orthorhombic Al$_{5}$Cu$_{2}$Ir$_{2}$Ni (Amm2, no. 38) was studied in DFT (PBEsol), where its electronic DOS in a window of about ±0.4 eV centered on the Fermi energy equals 0.293 states/eV per atom. Al on the Cd site in orthorhombic Cd$_{2}$HgSe$_{4}$Zn (Amm2, no. 38) (on 1 of 8 sublattice sites) was studied in HSE06 hybrid DFT, where its calculated max. energy gap near E$_{F}$ equals 0.986 eV and its calculated E$_{LUMO}$ − E$_{HOMO}$ equals 0.000 eV. Within HSE06 hybrid DFT, a neutral Zr-on-Ti antisite in a sheet of ZrTi3Te8 (36-atom cell) is found to have an E$_{vac}$ − E$_{F}$ of 4.83 eV. Within optB88-vdW, a (100)-oriented surface of tetragonal LaMg$_{2}$Zn$_{4}$ (I4/mmm, no. 139) (10.4 Å slab) is found to have an E$_{vac}$ − E$_{F}$ of 3.38 eV. A (110)-oriented surface of orthorhombic Ge$_{3}$Pt$_{2}$W (Pmc2$_{1}$, no. 26) (10.1 Å slab) was studied in r2SCAN meta-GGA, where its electronic DOS in a window of about ±0.2 eV centered on the Fermi energy equals 0.373 states/eV per atom. A neutral native Se interstitial in monoclinic Cd$_{4}$HgS$_{2}$Se$_{3}$ (Cm, no. 8) (30-atom cell, chemical potentials of the pure elements) was studied in HSE06 hybrid DFT (remark: doubtful: it includes the strain energy of another functional's geometry), where its ΔE$_{f}$ equals 1.79 eV. Within DFT-LDA, a sheet of ThBrCl (P21/m) (2 layers) is found to have an electronic DOS in a window of about ±0.2 eV centered on the Fermi energy of 0.488 states/eV per atom. In4AlGaP2Bi4 (C222, no. 21) was studied in rev-vdW-DF2, where its mean atomic volume equals 33.0 Å³ per atom. tetragonal Ba$_{3}$Cu$_{4}$PbTe$_{8}$ (I4mm, no. 107) was studied in HSE06 hybrid DFT, where its electronic DOS in a window of about ±0.4 eV centered on the Fermi energy equals 0.181 states/eV per atom. Within DFT (PBEsol), a (110)-oriented surface of tetragonal BMg$_{3}$N$_{3}$ (P4/mmm, no. 123) (10.9 Å slab) is found to have an ionization energy of 3.74 eV. Within r2SCAN meta-GGA, W on the Ni site in B2 AlNi (on 1 of 16 sublattice sites) is found to have a lattice parameter along the a axis of 2.886 angstrom, a mean dopant-site bond length (CN = 8) of 2.570 angstrom and a ΔV$_{atom}$/V$_{atom}$ of 2.389 %. A (001)-oriented surface of tetragonal Ir$_{2}$Zr (I4$_{1}$/amd, no. 141) (12.3 Å slab) was studied in DFT (PBEsol), where its surface energy equals 2.65 J m⁻². Within PET-OMat-S (machine-learned potential), orthorhombic HgMgS$_{4}$Se$_{4}$Zn$_{6}$ (Fmm2, no. 42) is found to have an isotropic shear modulus μ (Hill approximation) of 25.60 GPa, an E$_{Hill}$ of 66.92 GPa, a frequency of the highest optical mode at Γ in the computed cell of 345.5 cm⁻¹, a ΔH$_{mix}$ relative to HgZn$_{3}$S$_{2}$Se$_{2}$ (Pmm2) and MgZn$_{3}$S$_{2}$Se$_{2}$ (Pmm2) of -0.586 meV per atom, a Hill-averaged Poisson ratio of 0.307 and an isotropic aggregate V$_{P}$ of 4.382 km s⁻¹. Sn on the Al site in cubic Al$_{2}$Ni$_{6}$Y$_{3}$ (Im-3m, no. 229) (on 1 of 8 sublattice sites) was studied in DFT (PBEsol), where its electronic DOS in a window of about ±0.4 eV centered on the Fermi energy equals 0.682 states/eV per atom. Within r2SCAN meta-GGA, a neutral native S interstitial in rhombohedral Cd$_{7}$S$_{7}$TeZn (R3m, no. 160) (48-atom cell, chemical potentials of the pure elements) (remark: doubtful: the cell, or its vacuum, may be too small for this result) is found to have a ΔE$_{f}$ of 0.73 eV. A (10-10)-oriented surface of C14 Ir$_{2}$Mg (13.4 Å slab) was studied in HISS, where its electronic DOS in a window of about ±0.2 eV centered on the Fermi energy equals 0.547 states/eV per atom. A (001) surface slab of CoNi$_{2}$ (roughly 12 Å in thickness, a {111} face of the cubic parent, outermost nickel substituted with copper) was studied in HSE06 hybrid DFT, where its E$_{vac}$ − E$_{F}$ equals 4.59 eV. Within r2SCAN meta-GGA, a (11-20)-oriented surface of rhombohedral Al$_{5}$As$_{2}$P$_{2}$Sb (R3m, no. 160) (4.0 Å slab) is found to have an ionization energy of 5.89 eV. Within DFT (PBEsol), Cd on the vanadium site in orthorhombic MgO$_{5}$V$_{2}$ (Cmcm, no. 63) (dopant: Cd, 25%) is found to have a calculated max. energy gap near E$_{F}$ of 0.545 eV and a calculated E$_{LUMO}$ − E$_{HOMO}$ of 0.000 eV. Within DFT (PBEsol), rhombohedral GeNiSr$_{2}$ (R3m, no. 160) is found to have an elastic constant C$_{13}$ of 7.34 GPa, an elastic constant C$_{33}$ of 33.97 GPa, an elastic constant C$_{44}$ of 3.76 GPa and a Hill-averaged Poisson ratio of 0.315. SiGeC2 (P-4m2) was studied in HSE06 hybrid DFT, where its lattice parameter along the a axis equals 3.151 angstrom, its lattice parameter c equals 8.903 angstrom, its volumetric mass density equals 4.687 g/cm³, its average distance from each atom to its closest neighbor equals 1.919 angstrom and its mean bond length at the Si site for 4-fold coordination equals 1.899 angstrom. A neutral Al vacancy defect (site 2 of 2) in monoclinic Al$_{3}$N$_{7}$Sc$_{4}$ (C2/m, no. 12) (supercell of 42 atoms) was studied in DFT (PBEsol), where its calculated max. energy gap near E$_{F}$ equals 0.891 eV and its calculated E$_{LUMO}$ − E$_{HOMO}$ equals 0.000 eV. The (001) surface of Cr2TeO6 (P42/mnm) (18.3 Å film) was studied in r2SCAN meta-GGA, where its largest on-site spin moment equals 2.572 μ_B. The (110) surface of Mg2Sc3Cu (P4/mmm) (6.9 Å film) was studied in r2SCAN meta-GGA, where its average distance from each atom to its closest neighbor equals 2.895 angstrom, its slab thickness between the outermost nuclei equals 4.574 angstrom and its shortest interatomic distance equals 2.619 angstrom.